Calculated properties

PBEsol gives cubic AlCoMn$_2$ (space group #216) (+4.5% shear, axes [110] and [001]) (remark: doubtful) a highest spin moment of any atom of 2.368 Bohr magnetons, an energy relative to the unstrained structure of 11.33 meV/atom and a shear stress component of 7.167 GPa.